First-principles data

* isolated F adatom on Ni(100): RPBE closest Ni separation at the energetically most favourable adsorption site 1.97 Å, height h at the preferred adsorption site, above the top atom of the clean surface 1.58 Å, atoms-in-molecules (AIM) charge at the lowest-energy site -0.67 e, adatom local spin magnetic moment, magnitude, by Hirshfeld analysis at the energetically most favorable site 0.07 μB